Calculated properties

formula & space group & system & method & remark & result \\
\hline
Ru(acac)3(ads) on Ru(10$\bar{1}$5) at a precoverage of 5.9 Si nm⁻² & - & 1.69 nm² cell, acac: acetylacetonate & r²SCAN+rVV10//rev-vdW-DF2 & the same calculation in rev-vdW-DF2 missed its lab check on clean surfaces; the clean surface was searched harder than the layer; it binds differently on the clean surface & adsorption energy difference from the bare surface (positive if weaker) 4.18 eV \\
BaF$_{2}$(111) surface & - & reaction Ba* + F* + HNMe2(g) → Ba(NMe2)* + HF(g) at a top Ba atom (originally bonded to 7 F), 1.48 nm² cell & RPBE//r²SCAN+rVV10 & not checked against measurements & ΔE$_{rxn}$ for the ligand-uptake step 2.60 eV \\
amorphous phase of In-Ga-Zn-O with 1:3:2 cation stoichiometry & - & O atom (neighbours Ga at 1.85 Å (which has 4 O), Zn at 1.93 Å (4 O), In at 2.12 Å (4 O); 2.63 Å from the defect) at an O vacancy (charge +2; the missing O was bonded to 2 Ga; nearest metals Ga at 1.6 Å, Ga at 2.7 Å, Zn at 2.8 Å, Ga at 3.1 Å and In at 3.5 Å), 1 eV broadening, energy scale calibrated to ZnO's measured peak & LAK with a full core hole on r²SCAN geometries & not checked against measurements; a learned potential made the glass; includes a lasting rearrangement of the glass & peak absorption cross section at the oxygen K edge (1st peak out of 3) 1.02 Mb; absolute height of the 2nd of 3 peaks in the oxygen K-edge absorption spectrum 0.76 Mb; O K-edge absorption cross section at the 3rd of 3 peaks 0.46 Mb \\
a-GaZnO (Ga:Zn = 1:1) & - & Zn atom (bonded to 4 O; to 5 O without the defect; 2.39 Å from the defect) at an O vacancy holding one H (charge +1; as H on metal; the missing O was bonded to 2 Ga and 2 Zn; nearest metals Ga at 1.8 Å, Ga at 2.1 Å, Zn at 2.4 Å, Zn at 2.4 Å and Zn at 3.5 Å) & HSE06 on r²SCAN geometries & such values missed their lab check; a learned potential made the glass; the sign means little, as η is near 1 & QCC C_Q for Zn-67 14.5 MHz \\
bare Co(0001) & - & intact adsorbed (benzene)(1,3-cyclohexadiene)ruthenium, coverage 1.19 per nm² & r²SCAN on r²SCAN+rVV10 geometries & partly dissociated, with a bond stretched by over 18% & Φ_(surface+adsorbate) 3.31 eV \\
the reaction Mo(NH3)P(PF3)* → MoP(PF3)* + NH3* on Mo/N-terminated β-Mo2N(001) & - & - & rev-vdW-DF2 & this method missed its lab check & E$_{a}$ from the adsorbed reactant 0.71 eV \\
Si-Si bond oxidation in an aqueous medium with HO$_{2}$⁻ as the oxidant (silicon represented by a SiH$_{2}$(SiH$_{3}$)-SiH$_{3}$ cluster) & - & 1 further explicit water, etchant at 1 mol/L, multistep oxidation & DLPNO-CCSD(T)/CBS//B3LYP-D4 plus ωB97M-V/SMD solvation & this method missed its lab check; with so few waters the separated reactants lie too high, so the etchant seems too reactive & Gibbs free energy of association of the separated reactants into the reactant complex at 25 °C 28.6 kJ/mol; G$_{rel}$ of the 1st TS (forming Si–O bond, 25 °C, zero at separated reactants) 31.6 kJ/mol; Gibbs energy change on forming the intermediate (bond not yet broken) from the isolated reactants at 25 °C 11.9 kJ/mol; TS2 free energy at 25 °C referenced to infinitely separated reactants (Si-O bond making, Si-Si and O-O bond breaking) 27.4 kJ/mol; Gibbs free energy change from the separated reactants to the product complex at 25 °C -504.3 kJ/mol \\
β-Ga$_{2}$O$_{3}$ & C2/m, #12 & defect pair of a substitutional Ti impurity at the Ga site and a substitutional Si impurity at the Ga site (Ti$_{\mathrm{Ga}}$–Si$_{\mathrm{Ga}}$), charge +1, spin 1/2, on the Ga site with 4 O at a mean 1.84 Å and the Ga site with 6 O at a mean 2.00 Å, about Cs symmetry, nucleus: Si with 4 O at 1.64 to 1.65 Å, part of the defect, 3.31 Å from the atom with the most spin & HSE06 & the isotropic part lacks core polarization & isotropic ²⁹Si hyperfine parameter A$_{iso}$ -0.38 MHz; ²⁹Si anisotropic hyperfine parameter b (with A∥ = a + 2b) -0.40 MHz \\
amorphous SiO$_{2}$ with 1.4 × 10¹⁴ free OH groups/cm² & - & etch step (*O)3Si(OH) + HF(g) → (*O)2SiF(OH) + *OH (HF breaking the Si-O back bond, with a neighbouring group of the surface as the proton's relay), at the Si that starts bonded to O at 1.62, O at 1.64, O at 1.64 and O at 1.66 Å, whose 1.64 Å bond breaks, 1.45 nm² cell & transition-state theory on HSE06-D3(BJ)//r²SCAN+rVV10 & r2SCAN+rVV10 missed its lab check on barriers; one patch of a glass that a learned potential made; one site of one small amorphous model; other bonds change too; the surface is metastable, as it has a lower form & log₁₀[k(25 °C)/s⁻¹] for reaction from the adsorbed complex -14.5; log₁₀[k(250 °C)/s⁻¹] for reaction from the adsorbed complex -2.9; log₁₀[k(600 °C)/s⁻¹] for reaction from the adsorbed complex 3.1 \\
hexagonal La$_{2}$O$_{3}$ & P$\bar{3}$m1, #164 & defect pair of an O-site vacancy and a substitutional Al impurity at the La site (V$_{\mathrm{O}}$–Al$_{\mathrm{La}}$), charge -2, spin 1, on the O site with 4 La at a mean 2.39 Å, about C1 symmetry, nucleus: Al with 3 O at 1.83 to 1.86 Å, part of the defect, 3.91 Å from the atom with the most spin & DD-PBE0 on HSE06 geometries & the ground state is unsure; probably depends on the cell's size & ²⁷Al C$_{Q}$ 8.52 MHz; N↑ − N↓ in the atom's Voronoi cell 0.006 electrons \\
gaseous MeNO2 & - & name: nitromethane & binary-encounter-Bethe (BEB) theory on G0W0 levels//ωB97X-D3(BJ) & this method missed its lab check & peak electron-impact TICS 7.50 Å² \\
diamond cubic Si & - & Cl interstitial (Cl$_{\mathrm{i}}$), charge +1 & HSE06 (partly with r²SCAN force constants) + T-matrix & not checked against measurements; from a small supercell, whose images affect the defect strongly; rough, as an atom is too loosely held to be harmonic & lowest resonance frequency of phonon scattering from scattering phase shifts, sharp and broad resonances alike 1.4 THz \\